| formula | case | functional | magnetic moment within the SiBr's atomic spheres (at 76.58 fs) [μB] | magnetic moment within the SiBr's atomic spheres (at 89.65 fs) [μB] | magnetic moment within the SiBr's atomic spheres (at 102.85 fs) [μB] |
|---|---|---|---|---|---|
| Si(100)-(2×1):H surface (one H per dimer atom) after substitution of Br for H at 5.1 sites/nm² | recoil ejection of SiBr from the surface, single trajectory, recoil energy 17.54 eV, whole SiBr group kicked along the outward surface normal, 3 Si–Si bonds to the surface, group's Si atom 2.08 Å below the topmost atom, 1.18 nm² cell, 0 K | r²SCAN molecular dynamics | 0.24 | 0.26 | 0.26 |